Formula  Space group  System  Functional  Strain energy per atom [meV/atom]  Average in-plane stress (tensile positive) [GPa]
Pb2CdSnSe2S2  Pm  -1.6% biaxial strain in the (100) plane  MACE-MPA-0 (machine-learned potential)  2.820  -1.092